Computed values

AlN(10-10) with NH2 and H coadsorbed one per site on all first-layer Al and N atoms respectively, band of the symmetric N-H stretch of weakly hydrogen-bonded NH2 bonded to Al (3 modes per cell) at the reacting site before the step N-H* + Hf(NEtMe)4 → N-Hf(NEtMe)3* + HNEtMe, in-plane cell area of 0.9 nm²; GGA-PBEsol (remark: not checked against measurements); out-of-plane IR intensity per cell 0.4 km/mol
*TiF3 → *TiF2 + *F on C54-TiSi2(111) (Si-terminated); rev-vdW-DF2 (remark: this method puts whole depositions too far uphill); energy change of the surface reaction, each species adsorbed on its own 0.31 eV
Pca2_1 Hf0.5Zr0.5O2 (101) slab in vacuum (6 cation layers), c-axis polarization, alternating hafnium and zirconium planes, uptake of 3 H2O per face, negative face gaining 1 H⁺ from the positive face, both per 37 Å² cell; PBEsol on r2SCAN+rVV10 geometries (remark: not checked against measurements; sensitive to the arrangement of H); vacuum level offset ΔE_vac (positive polar face minus negative polar face) 1.13 eV
dissociative ionization of gaseous NiF(OH) by electron impact to give NiF + OH⁺ + 2 e⁻; CCSD(T)//ωB97X-D3(BJ) (remark: not checked against measurements); reaction threshold energy from thermochemistry at 0 K 17.15 eV
cyclo[CCHCHCHCHCH]* + * → cyclo[CCCHCHCHCH]* + H* over Mo(110); RPBE//rev-vdW-DF2 (remark: not checked against measurements); energy change of the surface reaction, each species adsorbed on its own -0.77 eV
hydrogen interstitial in low-density a-InGaZnO4 with a density of 5.53 g cm⁻³, sample-averaged, Fermi level at the conduction band minimum (n-type limit), ½H2 reference; HSE06 (relaxed in HSE06) (remark: a learned potential made the glass; not checked against measurements); formation energy at the most stable site in charge state +1 -0.97 eV; E_form at the most stable site (q = -1, hydride only for q = -1) 0.42 eV
neutral Al–O bond hydrolysis in Al(OH)F(H2O)–OAl(OH)2(H2O) (Al2O3 cluster model) in water, hydrolysis in pure H₂O, 3 explicit waters in addition to the reactants; PBE0-D3(BJ)/SMD//B3LYP-D4 (remark: this method missed its lab check; the metal has fewer neighbors than in many solids, so may react far more easily than its film; the metal may hold too few waters; ωB97M-V's barriers on metals are below measured ones; forms with a further bridge, which can be much lower, were left out); largest free energy barrier at 25 °C measured from the reactants or any preceding minimum 32.7 kJ/mol; log10 of the pseudo-first-order Eyring rate constant per bond in s⁻¹ at 25 °C in pure water 7.1
F on S's site in free-standing monolayer 1T-ZrS2; r2SCAN+rVV10 (remark: a shallow level, mostly set by the cell's size; depends on the cell's size; such values missed their lab check); (+1/0) donor level above the valence band 1.36 eV; (+1/0) donor level below the conduction band 0.18 eV; CTL (+1/0) w.r.t. vacuum -5.44 eV
wurtzite AlN doped with 33.3% Gd on the cation sites, (0001) monodomain film, in-plane biaxial strain +3%, a single quasi-random Al32Gd16N48 configuration; DFT-LDA (remark: not checked against measurements); piezoelectric tensor component e33 2.53 C/m2; piezoelectric tensor component e31 -0.66 C/m2; piezoelectric tensor component e15 -0.26 C/m2; effective piezoelectric stress coefficient e31,f of a clamped film -2.06 C/m2
an isolated pair of neutral Ne and Fe atoms, lowest electronic state found, relative to the separate atoms; scalar-relativistic LDA (remark: not checked against measurements); interatomic potential at 0.45 Å 714.9 eV; interatomic potential at 0.5 Å 510.3 eV; interatomic potential at 0.6 Å 279.0 eV; interatomic potential at 0.7 Å 166.2 eV; interatomic potential at 0.8 Å 104.3 eV; interatomic potential at 0.9 Å 65.99 eV
bare Ir(111) surface, C atom (bonded to H and 2 C; one of 4 alike) of intact adsorbed MgCp2, θ = 0.98 nm⁻²; PBEsol ΔSCF on r2SCAN+rVV10 geometries (remark: its lab check passed, but had no case like this; partly dissociated, with a bond stretched by over 18%); C 1s binding energy (referenced to the Fermi level, calibrated to one measured line) 283.89 eV
elementary step Al(C2H5)2Cl* → Al(C2H5)Cl* + C2H5* on Al3Sc(111) with mixed Al/Sc termination; RPBE//rev-vdW-DF2 (remark: this method puts whole depositions too far uphill); energy change of the surface reaction, each species adsorbed on its own -0.09 eV
Li2Pd (space group P6/mmm), r2SCAN structure; PBEsol + Boltzmann transport with a constant mean free path (remark: the same calculation in r2SCAN missed its lab check; the lattice has imaginary phonons at 295 K in one or more functionals; so anisotropic that a polycrystal's value can lie far from the mean); n_H(295 K) from the magnitude of the mean Hall coefficient 2.77 ×10²² cm⁻³; Hall mobility per nanometre of carrier mean free path (T = 295 K) 1.76 cm2/V·s
F at N's lattice site in an m-ZrO2(010) stack between TiN(001) electrodes, excess O 5.5 nm⁻², in the interfacial atomic layer of the electrode at interface 1, 5 Ti nearest neighbours, areal density 9.2×10¹³ cm⁻²; r²SCAN (remark: one site in one model; only its sign was checked against measurements); change in electron barrier height, ΔΦ_B,n (positive = higher EWF) -0.04 eV
InN(0001) surface with spectator H adatoms away from the reaction site, reaction CH3* → CH3(g) (desorption of a radical) at a surface In atom, 3/4 ML H, with an H-terminated In neighbour, 1.30 nm² supercell; r2SCAN+rVV10 (remark: not checked against measurements); E_des 2.20 eV
Cl-covered Si(100)-p(2×1) with all dimers doubly occupied (one Cl per dimer Si), C atom (in C4H12HfO4; bonded to 3 H and O; one of 4 alike) of reacted Hf(OMe)4 (turned into C4H12Cl2HfO4 (with Cl2 from the slab, on Si)), θ = 0.85 nm⁻²; r2SCAN+rVV10 (remark: other products may be lower); d_C-H 1.09 Å; d_C-O 1.39 Å; perpendicular height above the outermost heavy atom of the adsorbate-free substrate 2.8 Å